Simulation summary

Within r²SCAN, a complex of a bromine-for-tellurium substitution and a cadmium-site vacancy in cadmium(II) telluride (CdTe) (in the q = -1 charge state) (remark: such values missed their lab check, which had only other elements) is found to have an initial-state Te 3d binding-energy shift from the perfect crystal (mean over 3 atoms 3.4 Å from the defect's centre) of -0.74 eV, an initial-state Cd 3d binding-energy shift from the perfect crystal (mean over 3 atoms 3.6 Å from the defect's centre) of -0.05 eV, an initial-state Cd 3d binding-energy shift from the perfect crystal (mean over 4 atoms 4.8 Å from the defect's centre) of -0.38 eV, an initial-state Te 3d binding-energy shift from the perfect crystal (mean over 3 atoms 5.7 Å from the defect's centre) of -0.09 eV and an initial-state Cd 3d binding-energy shift from the perfect crystal (mean over 3 atoms 5.8 Å from the defect's centre) of -0.42 eV.